{"formula": "monoclinic MnBiSe₂I", "sg": "C2/m", "case": "Sb(Bi), 1 out of 6", "xc": "r2SCAN", "remark": "not the ground state", "theoretical largest Eg near the Fermi energy [eV]": 1.198, "theoretical E_LUMO − E_HOMO [eV]": 1.198}